DFT results

the gas-phase reaction AlCl(OiPr)2 → Al(OiPr)2 + Cl; PBE0-D3(BJ); initial-state Al-Cl bond length for the ligand that is lost: 2.088 angstrom; total Mayer-Wiberg bond order to the leaving ligand: 0.94; relaxed bond stiffness (inverse compliance) of the bond being cleaved: 260 N/m; atoms-in-molecules (AIM) charge on the leaving ligand in the reactant: -0.82 e; vertical bond dissociation energy, electronic energy only: 496 kJ mol⁻¹
amorphous TiO2 surface with an OH density of 4.1 nm⁻², tricarbonyl(trimethylenemethane)ruthenium adsorbed on a full inhibitor layer of aniline (bound by aniline + OH* → C6H6N* + H2O; 2.7 per nm²), 1.46 nm² cell; rev-vdW-DF2//r²SCAN+rVV10 (remark: not checked against measurements; one patch of a glass that a learned potential made); molecular ΔE_ads (negative for binding): -0.80 eV
cubic titanium nitride (space group Fm-3m), neutral N vacancy, removed N referred to the pure element; r²SCAN (remark: not checked against measurements); energy of formation: 3.0 eV
(2×1)-reconstructed Si(100) surface with one NH2/H pair on every dimer and all NH2 on the same side of the row, etch step (*Si)2(*SiH)Si(NH2) + HF(g) + H2O(g) → (*Si)(*SiH)SiF(NH2) + *SiH + H2O(g) (HF breaking the Si-Si back bond, with H2O as the proton's relay), 1.18 nm² cell; transition-state theory on HSE06-D3(BJ)//r²SCAN+rVV10 (remark: r2SCAN+rVV10 missed its lab check on barriers); log10 of the rate constant in s⁻¹ for reaction from the adsorbed state at 25 °C: -22.7; log10 of the rate constant in s⁻¹ for reaction from the adsorbed state at 250 °C: -7.8; log10 of the rate constant in s⁻¹ for reaction from the adsorbed state at 600 °C: 0.2
cleavage of the Si–O bond in the Ga silicate model cluster Si(OH)3-OGa(OH)2(H2O) by aqueous OH⁻, 3 further explicit waters, etchant at 1 mol/L, an alternative to the lowest path found, associative path; LC-ωPBE-D3(BJ)/SMD//B3LYP-D4 (remark: this method missed its lab check; the metal has fewer neighbors than in many solids, so may react far more easily than its film; the metal may hold too few waters; forms with a further bridge, which can be much lower, were left out); activation free energy at 25 °C (largest rise from the reactants or any earlier minimum): 100.3 kJ mol⁻¹
Ru at the coincidence interface of Cu(111) with bcc Ta(110), one solute atom per 0.78 nm², matched at 14:10 surface cells, rotated by 10.2°, Ta strained by 3.1% and -2.7%; r²SCAN (remark: this method missed its lab check; an idealized interface, with no sites tried inside the Ta; the conductor would break within itself first); Rice-Wang strengthening energy per solute atom (positive = strengthening, negative = embrittling), solute remaining on the Cu surface: 1.36 eV; ΔW_sep (solute on the Cu fracture surface): 0.28 J m⁻²
reaction MoCp(CO)2(NO)* + H* → Mo(CO)2(NO)* + CpH* on Mo(321); r²SCAN+rVV10//rev-vdW-DF2 (remark: the same calculation in rev-vdW-DF2 missed its lab check; only an estimate, as no saddle converged; further bonds break past the saddle); ΔE‡ from the separately adsorbed reactants: 1.37 eV
gas-phase CH3⁺ formation via e⁻ + CF3CF2CH3 → C2F5 + CH3⁺ + 2e⁻, parent molecule: 1,1,1,2,2-pentafluoropropane; CCSD(T)//ωB97X-D3(BJ); Eth (thermochemical, 0 K): 14.07 eV
hexagonal tantalum disilicide (space group P6422), (11-20) facet, outer planes as cut: TaSi2/Si2/Ta2/Si2 at depths of 0.0/1.1/1.2/1.3 Å; RPBE//rev-vdW-DF2 (remark: not checked against measurements); surface energy σ: 2.1 J m⁻²
body-centered cubic niobium, migration of the F interstitial, path: the lowest for long-range travel; GGA-PBEsol (remark: this method makes the host too soft in shear; an unconfirmed saddle; this method missed its lab check); activation energy for migration under hydrostatic strain, volume change -1.5%: 0.526 eV; activation energy for migration under hydrostatic strain, volume change +1.5%: 0.469 eV; lowest migration barrier over all orientations under -2% biaxial strain in the (110) plane: 0.533 eV; lowest migration barrier over all orientations under +2% biaxial strain in the (110) plane: 0.562 eV; migration energy at -1% strain under uniaxial stress along [100], most favorable orientation: 0.513 eV; migration energy at +1% strain under uniaxial stress along [100], most favorable orientation: 0.545 eV
H3O⁺-assisted Si–N bond scission by HF in water at a corner SiH-NH unit of the silicon nitride cage cluster Si4(NH)6 with its remaining corners capped by H, 3 further explicit waters, etchant at 1 mol/L, its parts already together, associative path; PBE0-D3(BJ)/SMD//B3LYP-D4 (remark: this method missed its lab check; in ωB97M-V/SMD the path only runs downhill; the change with temperature is unreliable; ωB97M-V's Si-N barriers are far below those from measured etch rates); log10(k_Eyring/s⁻¹) per bond at 80 °C with 1 mol/L pre-associated etchant: 12.7
reaction Ru(Me-amd)(CO)* → Ru(CO)* + Me-amd* on Ru(0001) precovered with 9.8 O per nm², 1.02 nm² cell, Me-amd: N,N'-dimethylacetamidinate; rev-vdW-DF2 (remark: this method missed its lab check on clean surfaces' barriers; DFT didn't follow the whole path); Ea from the adsorbed reactant: 1.11 eV; activation barrier for the back reaction starting from separately adsorbed products: 1.06 eV
gas-phase dissociative ionization e⁻ + ScCl2(OiPr) → ScCl2⁺ + OiPr + 2 e⁻; B2GP-PLYP-D3(BJ)//ωB97X-D3(BJ) (remark: not checked against measurements); Eth (thermochemical, 0 K): 12.42 eV
interface-adjacent O vacancy for o-Hf0.5Zr0.5O2(100) on a-SiO2, 3.0 Å into the amorphous SiO2 from interface 1, at a site bonded to 2 Si, Fermi level at the VBM of orthorhombic Hf0.5Zr0.5O2, against O2 molecules; HSE (remark: one site in one model; not checked against measurements); formation energy of the defect with charge q = +2: 0.73 eV; formation energy of the defect with charge q = +1: 3.56 eV; formation energy of the defect with charge q = 0: 5.44 eV
amorphous SiO2 dried to 1.4 free OH per nm², with strained Si atoms exposed, HfCl4 adsorbed on a full inhibitor layer of aniline (bound by aniline → C6H6N* + H*; 1.4 per nm²), 1.45 nm² cell; r²SCAN+rVV10 (remark: not checked against measurements; one patch of a glass that a learned potential made; the slab has a lower form); molecular ΔE_ads (negative for binding): -1.19 eV
the gas-phase dissociation Si(iPr)4⁺ → Si(iPr)3⁺ + iPr; ωB97M-V//ωB97X-D3(BJ) (remark: not checked against measurements); 0 K dissociation energy: 1.12 eV